Computed values

[DFT-PBEsol] BaSrLa2Ti4O12 (space group I4/mmm): DOS near EF (about ±0.4 eV) = 0.264 states/eV per atom, BaLaTi2O6–SrLaTi2O6 mixing energy (P4/mmm endmembers as reference) = 1.417 meV per atom
[r2SCAN+SOC] Hf5Te4 (space group I4/m, No. 87), Sr(Hf) (13-fold site), sublattice concentration 1/15: DOS near EF (about ±0.4 eV) = 0.604 states/eV per atom
[r2SCAN+SOC] VIr2Co (space group P4/mmm, No. 123), Nb(V), sublattice concentration 1/8: DOS near EF (about ±0.4 eV) = 0.617 states/eV per atom
[OFR2] TaRhP (space group Pnma, No. 62): DOS near EF (about ±0.4 eV) = 0.574 states/eV per atom
[r2SCAN+rVV10] Ba2AgGa3 (space group Fmmm, No. 69): DOS near EF (about ±0.4 eV) = 0.644 states/eV per atom
[HSEsol] RhPdZnAl (space group P4mm, No. 99): DOS near EF (about ±0.4 eV) = 0.218 states/eV per atom
[DFT-HSE06] VNbO4 (space group Pmma), neutral O vacancy (next to 2 Nb and 1 V), 24-atom cell: DOS near EF (about ±0.4 eV) = 0.116 states/eV per atom, spin polarization P close to the Fermi level = 11.70 %, total spin moment ms of the cell = 6 μ_B, largest atomic spin magnetic moment = 1.391 μ_B
[r2SCAN+SOC] GeSbTe3, S(Te) (next to 1 Ge and 2 Sb) in a sheet, dopant: S, 8.33%: DOS near EF (about ±0.4 eV) = 0.470 states/eV per atom
[DFT-PBEsol] La5Ni5Cu2 (space group C2/m), Ca substituting for La (11-fold site), 1 in 15: DOS near EF (about ±0.4 eV) = 0.679 states/eV per atom
[DFT-r2SCAN] HfZrTi2N4 (space group R-3m, No. 166), Va(N)^{×} (next to 3 Ti and 3 Zr), supercell size: 32 atoms: DOS near EF (about ±0.4 eV) = 0.392 states/eV per atom
[DFT (LDA)] Y2PtNiC (space group P4/mmm): DOS near EF (about ±0.4 eV) = 0.494 states/eV per atom
[DFT-r2SCAN] Cs2MgPbP2 (space group P-4m2, No. 115): DOS near EF (about ±0.4 eV) = 0.188 states/eV per atom
[DFT-PBEsol] BaSrPt8B2 (space group P6/mmm, No. 191), Va(Pt)^{×} (13-fold site), supercell size: 36 atoms: DOS near EF (about ±0.4 eV) = 0.500 states/eV per atom
[DFT-PBEsol] Mn3CoIr2Si6 (space group C2/m): DOS near EF (about ±0.4 eV) = 0.384 states/eV per atom, Voigt–Reuss–Hill shear modulus = 95.86 GPa, Young's modulus E in the Hill approximation = 255.8 GPa, maximum zone-centre phonon frequency ω_max of the modelled cell = 402.0 1/cm, MnCoSi2–MnIrSi2 mixing energy (P4/mmm endmembers as reference) = 10.45 meV per atom, νH = 0.334
[DFT-HSE06] TaN (space group P-62m): DOS near EF (about ±0.4 eV) = 0.077 states/eV per atom
[DFT-PBEsol] Y5SnS4 (space group I4/m, No. 87): DOS near EF (about ±0.4 eV) = 0.386 states/eV per atom
[DFT-PBEsol] BaLaO (space group P4/nmm, No. 129), Gd(La), sublattice concentration 1/8: DOS near EF (about ±0.4 eV) = 1.219 states/eV per atom, spin polarization P close to the Fermi level = -1.13 %, total spin moment ms of the cell = 13.32 μ_B, largest atomic spin magnetic moment = 6.738 μ_B
[HISS] SnGe3 (space group R3m), neutral Sn interstitial, 32-atom cell: DOS near EF (about ±0.4 eV) = 0.106 states/eV per atom
[DFT-r2SCAN] rock salt CdO, Sr(Cd), sublattice concentration 1/16 (remark: doubtful: the average over energy may be far from the value at the Fermi level itself, and can even change the other way): DOS near EF (about ±0.4 eV) = 0.181 states/eV per atom
[BEEF-vdW] MnFeNiGa (space group F-43m): DOS near EF (about ±0.4 eV) = 0.724 states/eV per atom, spin polarization P close to the Fermi level = 54.79 %, largest atomic spin magnetic moment = 2.828 μ_B
[BEEF-vdW] Au2Cu3InSn6 (space group Cm), neutral Cu vacancy (next to 1 Au, 1 Cu and 6 Sn), 36-atom cell: DOS near EF (about ±0.4 eV) = 0.372 states/eV per atom
[DFT-r2SCAN] Ti3MoAl2 (space group Cmmm): DOS near EF (about ±0.4 eV) = 0.567 states/eV per atom
[r2SCAN+SOC] Zr2ZnPd8Ag (space group I4mm, No. 107), far configuration: DOS near EF (about ±0.4 eV) = 0.200 states/eV per atom
[DFT (LDA)] Ca2MgAu (space group P4/mmm): DOS near EF (about ±0.4 eV) = 0.715 states/eV per atom